First-principles data

According to r2SCAN, IrPt2Sn4 intermetallic in R-3m has an imaginary part of the interband dielectric function at 3 eV of 16 and an imaginary part of the interband dielectric function at 5 eV of 8.3.

According to r2SCAN, the platinum boride Pt2B in Pnnm has an imaginary part of the interband dielectric function at 0.5 eV of 16, an imaginary part of the interband dielectric function at 0.75 eV of 14, an imaginary part of the interband dielectric function at 1 eV of 11, an imaginary part of the interband dielectric function at 1.25 eV of 12, an imaginary part of the interband dielectric function at 1.5 eV of 13 and an imaginary part of the interband dielectric function at 2 eV of 16.

According to r2SCAN, CaIn2Ga2 intermetallic in I4/mmm has an imaginary part of the interband dielectric function at 3 eV of 22 and an imaginary part of the interband dielectric function at 5 eV of 4.2.

At the r2SCAN level, Y2AgZn3Al4 intermetallic in P-4m2 shows an imaginary part of the interband dielectric function at 3 eV of 16 and an imaginary part of the interband dielectric function at 5 eV of 7.0.

At the r2SCAN level, the calcium palladium germanide Ca2Pd6Ge in C2/m shows an imaginary part of the interband dielectric function at 0.5 eV of 71, an imaginary part of the interband dielectric function at 0.75 eV of 60, an imaginary part of the interband dielectric function at 1 eV of 38, an imaginary part of the interband dielectric function at 1.25 eV of 31, an imaginary part of the interband dielectric function at 1.5 eV of 23 and an imaginary part of the interband dielectric function at 2 eV of 16.

According to r2SCAN, Ti5Mn intermetallic in P4/mmm has an imaginary part of the interband dielectric function at 0.5 eV of 100, an imaginary part of the interband dielectric function at 0.75 eV of 58, an imaginary part of the interband dielectric function at 1 eV of 39, an imaginary part of the interband dielectric function at 1.25 eV of 27, an imaginary part of the interband dielectric function at 1.5 eV of 21 and an imaginary part of the interband dielectric function at 2 eV of 20.

According to r2SCAN, L21 SnPd2Tb has an imaginary part of the interband dielectric function at 0.5 eV of 46, an imaginary part of the interband dielectric function at 0.75 eV of 38, an imaginary part of the interband dielectric function at 1 eV of 25, an imaginary part of the interband dielectric function at 1.25 eV of 31, an imaginary part of the interband dielectric function at 1.5 eV of 21 and an imaginary part of the interband dielectric function at 2 eV of 12.

According to r2SCAN, Sn3Pt2PdLa2Ca in Amm2 has an imaginary part of the interband dielectric function at 0.5 eV of 25, an imaginary part of the interband dielectric function at 0.75 eV of 29, an imaginary part of the interband dielectric function at 1 eV of 25, an imaginary part of the interband dielectric function at 1.25 eV of 26, an imaginary part of the interband dielectric function at 1.5 eV of 31 and an imaginary part of the interband dielectric function at 2 eV of 18.

At the r2SCAN+rVV10 level, DyPo in Fm-3m shows an imaginary part of the interband dielectric function at 3 eV of 5.0 and an imaginary part of the interband dielectric function at 5 eV of 12.

According to r2SCAN, Sc4FeAu3 intermetallic in P4/mmm has an imaginary part of the interband dielectric function at 0.5 eV of 56, an imaginary part of the interband dielectric function at 0.75 eV of 28, an imaginary part of the interband dielectric function at 1 eV of 17, an imaginary part of the interband dielectric function at 1.25 eV of 12, an imaginary part of the interband dielectric function at 1.5 eV of 14 and an imaginary part of the interband dielectric function at 2 eV of 7.1.

According to r2SCAN, RhLaAsF in P4/nmm has an imaginary part of the interband dielectric function at 0.5 eV of 33, an imaginary part of the interband dielectric function at 0.75 eV of 22, an imaginary part of the interband dielectric function at 1 eV of 9.7, an imaginary part of the interband dielectric function at 1.25 eV of 7.7, an imaginary part of the interband dielectric function at 1.5 eV of 8.0 and an imaginary part of the interband dielectric function at 2 eV of 13.

At the r2SCAN level, Sr2AuZn2 intermetallic in C2/m shows an imaginary part of the interband dielectric function at 0.5 eV of 106, an imaginary part of the interband dielectric function at 0.75 eV of 55, an imaginary part of the interband dielectric function at 1 eV of 33, an imaginary part of the interband dielectric function at 1.25 eV of 22, an imaginary part of the interband dielectric function at 1.5 eV of 15 and an imaginary part of the interband dielectric function at 2 eV of 7.7.

According to r2SCAN, SrLaZnGa intermetallic in F-43m has an imaginary part of the interband dielectric function at 0.5 eV of 59, an imaginary part of the interband dielectric function at 0.75 eV of 53, an imaginary part of the interband dielectric function at 1 eV of 26, an imaginary part of the interband dielectric function at 1.25 eV of 18, an imaginary part of the interband dielectric function at 1.5 eV of 23 and an imaginary part of the interband dielectric function at 2 eV of 27.

At the r2SCAN level, the yttrium gold silicide Y3Au4Si4 in Immm shows an imaginary part of the interband dielectric function at 3 eV of 12 and an imaginary part of the interband dielectric function at 5 eV of 10.

According to r2SCAN, AgAuBi in P4/nmm has an imaginary part of the interband dielectric function at 3 eV of 7.4 and an imaginary part of the interband dielectric function at 5 eV of 4.7.

At the r2SCAN level, SrMg4In4 intermetallic in P4_2/nmc shows an imaginary part of the interband dielectric function at 3 eV of 10 and an imaginary part of the interband dielectric function at 5 eV of 2.4.